* rhombohedral Na₃Ag₂Cl₆ (space group R-3m, #166): HSE theoretical bandgap Eg for a single spin orientation 4.78 eV
* Na3Be2F8 (space group R-3m): HSE theoretical bandgap Eg for a single spin orientation 9.90 eV
* tetragonal Cu₄FeS₄ (space group I-42m, #121): HSE theoretical bandgap Eg for a single spin orientation 1.59 eV
* monoclinic Ag₂IrF₈ (space group C2/m, #12): HSE theoretical bandgap Eg for a single spin orientation 5.00 eV